Simulation summary

Formula & Space group & System & Method & Photon energy of the first bright exciton, with its try's spin-orbit shift [eV] \\
\hline
MoO3 & P-62m & gap: G0W0 & derived from HSE06, and from the Bethe-Salpeter equation (on r2SCAN's bands, from G0W0's gap), with any spin-orbit correction & 3.47 \\